Crystal	System	Functional	Remark	Result
polar o-phase (Pca21) Hf0.5Zr0.5O2 (010) film with 6 layers of metal ions and vacuum on both sides	polar c axis, alternating Hf and Zr planes, under +1.5% biaxial strain, clean surfaces	PBEsol on r2SCAN+rVV10 geometries	not checked against measurements; it may have no barrier to the lower form; only metastable	surface energy σ (mean of both faces, relative to the equally strained crystal) 1.72 J/m^2; energy with respect to strain-free monoclinic bulk (P21/c) 566.2 meV per cation; size of the vacuum-level shift from one face to the other 0.00 eV
freestanding (011)-oriented monoclinic ZrO2 (P21/c) thin film with a thickness of 8 cation layers	1x2 slab supercell without adsorbates	LDA on r2SCAN+rVV10 geometries	not checked against measurements	surface energy σ (mean of both faces) 1.69 J/m^2; relative energy ΔE referenced to monoclinic P21/c bulk 500.3 meV per cation; size of the vacuum-level shift from one face to the other 0.00 eV